formula & case & method & remark & result \\
\hline
m-HfO$_{2}$ (P21/c) with 12.5 cat.% Si clustered on adjacent cation sites & stress-free, Hf28Si4O64 cell & HSE06 on r2SCAN+rVV10 geometries & not checked against measurements; the monoclinic phase is strongly distorted & computed band gap (counting any defect levels) 5.5 eV \\
gas-phase dissociative electron attachment e⁻ + MoO(OMe)2 → Mo(OMe)2 + O⁻ & - & CCSD(T)//ωB97X-D3(BJ) & not checked against measurements; some of this molecule's thresholds have a large triples correction; a ground state's spin is unsure & thermochemical threshold energy at 0 K 5.55 eV \\